Simulation summary

Task: estimate the DFT (PBE) result for hexagonal indium mononitride ((0001) biaxial strain, ε = -1.5%).
Answer: calculated bandgap energy 0.00 eV
In experiments on unstrained InN (wurtzite, P63mc), the band gap is 0.7 eV (298 K, approximate).

Task: estimate the r2SCAN meta-GGA result for Ti3Sn (space group Fm-3m).
Answer: enthalpy of formation -0.27 eV/atom

Q: What does DFT (PBE) give for a freestanding sheet of molybdenum(IV) telluride (uniaxially strained in-plane by +1.5%, normal to a shortest lattice vector, remaining dimensions unchanged) (remark: doubtful)?
A: The density of electronic states g(E) within roughly 0.2 eV on either side of the Fermi level is 0.242 states/eV per atom.

Task: estimate the DFT (PBEsol) result for SrSc2TiO6 (space group R32).
Answer: volume 12.4 Å3/atom